Calculated properties

compound, symmetry, case, functional, result
LaCuZnP2, P3m1, p-type conduction, HSE06 + SOC, Seebeck coefficient at 300 K (doping 1e+18 per cm³) 429 μV/K; Seebeck coefficient at 300 K (doping 1e+19 per cm³) 238 μV/K; Seebeck coefficient at 300 K (doping 1e+20 per cm³) 100 μV/K; Seebeck coefficient at 300 K (doping 1e+21 per cm³) 39 μV/K
BaLaAlO4, P2_12_12_1, -, r²SCAN, largest longitudinal e 0.08 C/m²; largest longitudinal d 0.7 pC/N; largest shear d 2.0 pC/N; size of hydrostatic d 0.0 pC/N; largest longitudinal g 3.9 mV m/N; largest thickness coupling k2 0.0 %
Nb2NiRuSn2, I-42d, mobile electrons, HSE06 + SOC, highest power factor over relaxation time (300 K) 6.6 ×10¹⁰ W/(m K² s); highest power factor over relaxation time (600 K) 18 ×10¹⁰ W/(m K² s); highest power factor over relaxation time (900 K) 33 ×10¹⁰ W/(m K² s)
CdMoTeO6, P-421m, -, r²SCAN+rVV10 and r²SCAN, largest longitudinal e 0.64 C/m²; largest longitudinal d 15.4 pC/N; largest shear d 37.1 pC/N; size of hydrostatic d 0.0 pC/N; largest longitudinal g 77.5 mV m/N; largest thickness coupling k2 2.1 %
orthorhombic NiGe, Pnma, at 300 K, r²SCAN, frequency below which heat is carried (50%) 78 cm-1; frequency below which heat is carried (90%) 175 cm-1
AuAsSe, Pca2_1, -, r²SCAN and r²SCAN+rVV10, static dielectric constant 17.8
NiCoGaO4, P4_122, T/K = 600, r²SCAN+U, cubic forces at classical thermal displacements percent of harmonic 21; four phonon percent of heat carrying phonons scattering 4; tunnelling percent of conductivity 3
Gd4Zr3O12, P-1, -, r²SCAN, "rms displacement at 298 K (O, a) 0.075 Å; rms displacement at 298 K (O, b) 0.076 Å; rms displacement at 298 K (O, c) 0.083 Å"